DFT results

| compound | symmetry | functional | ρ_calc [g/cm^3] | decomposition energy ΔE_d (compound minus competing phases) [meV atom⁻¹] |
|---|---|---|---|---|
| LiTaO2 | R3m | PBEsol | 9.59 | 23 |